First-principles data

When a pair made of a Ga-site vacancy and an interstitial H atom in InGaZnO$_{4}$ (P2/m) (cation-ordered structure, total magnetic moment 0 μB for q = 0 and 1 μB for q = -1, metastable configuration at q = 0) is calculated with DD-r²SCAN (remark: one charge is never the lowest (negative U); a lower electronic state was found; such values missed their lab check), the reorganization energy in charge state 0, from the optimized geometry of charge state -1 is 0.79 eV, the dimensionless Huang–Rhys coupling constant S for the defect relaxing in charge state 0 from its charge -1 geometry is 25, the effective harmonic phonon energy of the q = 0 potential energy curve in the 0/-1 configuration coordinate diagram is 25 meV, the reorganization energy in charge state -1, from the optimized geometry of charge state 0 is 0.92 eV, the dimensionless Huang–Rhys coupling constant S for the defect relaxing in charge state -1 from its charge 0 geometry is 31 and the effective harmonic phonon energy of the q = -1 potential energy curve in the 0/-1 configuration coordinate diagram is 24 meV.
When the reaction OH* + aniline → NHPh* + H2O on a-SiO$_{2}$ slab with 4.1 surface OH per nm² (10 Pa gas pressure, 1.45 nm² cell) is calculated with transition-state theory on HSE06-D3(BJ)//r²SCAN+rVV10 (remark: r2SCAN+rVV10 missed its lab check on sticking probabilities; one patch of a glass that a learned potential made; the slab has a lower form), the Arrhenius activation energy referenced to the adsorbed state at 250 °C is 1.77 eV, the log10 of the rate constant from the adsorbed state in s⁻¹ at 250 °C is -5.2, the log10(k$_{rev}$/s⁻¹) at 250 °C is 10.7 and the log10 of the reaction probability at 250 °C is -12.3.